- Mg2Cd3SeTe4 (Cm), at the lattice parameters of Mg2Zn3SeTe4: PBE hole mass (harmonic mean over directions) 0.288 m_e
- MoSSe (P-6m2): GFN1-xTB (tight binding) (remark: doubtful: it relaxed to a cell whose proportions differ from the given one's by over 8%) hole mass (harmonic mean over directions) 1.459 m_e
- sillimanite (Al2SiO5) (Pnma), uniaxially strained by +2% along [001], zero transverse strain: PBEsol hole mass (harmonic mean over directions) 2.463 m_e, uniaxial stress, positive in tension 5.490 GPa
- La2YAlO6 (Amm2): r2SCAN hole mass (harmonic mean over directions) 1.143 m_e